Calculated properties

Q: What does PBE0@PBE give for scheelite-type ZrGeO$_{4}$ (001) (7.9 Å film)?
A: The VBM depth below vacuum is 9.20 eV.